r2SCAN meta-GGA gives an isolated 1.18 nm thick (001) slab of NbAs (I4$_{1}$md) (8 atomic layers, unlike faces with the top one Nb-terminated, 300 K, current along the more conductive in-plane <100> axis) (remark: not checked against measurements; magnetic here, unlike the bulk, perhaps spuriously) a ballistic conductance per width of 4.36 G₀/nm, a ballistic conductance per cross-sectional area of 0.287 ×10¹⁵ S/m², a ratio to the bulk's ballistic conductance per area of 5.68, a ratio to the bulk's conductivity (at the same constant relaxation time) of 4.55 and a share of the ballistic conductance in the majority spin channel of 51 %.